DFT results

- CoNi2Si3 in P4/mmm: SevenNet-0 (machine-learned potential) (remark: doubtful: it relaxed to a cell whose proportions differ from the given one's by over 8%) bulk elastic modulus 207 GPa
- Tl2MnSiTe4 in I-42m: MACE-MPA-0 (machine-learned potential) bulk elastic modulus 24 GPa
- NiIn₄ in Im3̄m: HSEsol bulk elastic modulus 72 GPa
- CsRbMgFeH6 in P3m1: PET-OMat-S (machine-learned potential) bulk elastic modulus 21 GPa
- MnPd₄ in P1̄: PET-OMat-S (machine-learned potential) bulk elastic modulus 124 GPa
- LuNi₄Ga₂Al in R3̄m: SevenNet-0 (machine-learned potential) bulk elastic modulus 112 GPa
- La₃Cu₂Ge₄ in C2/m: MACE-MPA-0 (machine-learned potential) bulk elastic modulus 68 GPa
- Mg₂Gd₃In in Cmmm: MACE-MPA-0 (machine-learned potential) bulk elastic modulus 45 GPa
- RuAl₂ in Fm3̄m, on the lattice of PtAl2: GGA-PBEsol bulk elastic modulus 113 GPa
- BiBr₂I in C2/m: r2SCAN+D3(BJ) bulk elastic modulus 12 GPa
- BaTaP₂ in R3̄m: r²SCAN bulk elastic modulus 90 GPa
- V₄W₅ in C2/m: PET-OMat-S (machine-learned potential) bulk elastic modulus 241 GPa
- Hf₄Pt₃Pd in Pm: GGA-PBEsol bulk elastic modulus 185 GPa
- ZrCrAs in Pnma: r²SCAN bulk elastic modulus 130 GPa
- K₂CdSnCl₆ in R3: PET-OMAD-S (machine-learned potential) bulk elastic modulus 27 GPa
- Pd₉AlSn₂ in P4/mmm: MACE-MPA-0 (machine-learned potential) bulk elastic modulus 147 GPa
- Mg8Pt4Pd2ZnAu in P2/m: PET-MAD-S 1.6 (machine-learned potential) bulk elastic modulus 95 GPa
- CoNiV₂Sb₄ in P3̄1m: PET-OMat-S (machine-learned potential) bulk elastic modulus 119 GPa
- CsCaSbCl₆ in P312: GGA-PBEsol bulk elastic modulus 13 GPa
- InB3N4 in Cm: GFN1-xTB (tight binding) (remark: doubtful: it relaxed to a cell whose proportions differ from the given one's by over 8%) bulk elastic modulus 86 GPa
- Ru₂CoNiAl₄ in P4mm: PET-OMat-S (machine-learned potential) bulk elastic modulus 176 GPa
- CdZn₆Te₇ in R3m: MACE-MPA-0 (machine-learned potential) bulk elastic modulus 44 GPa
- In₂Ga₂PSb₃ in P3m1: PET-OMat-S (machine-learned potential) bulk elastic modulus 42 GPa
- Au₂In₂SnSb in R3m: MACE-MPA-0 (machine-learned potential) bulk elastic modulus 59 GPa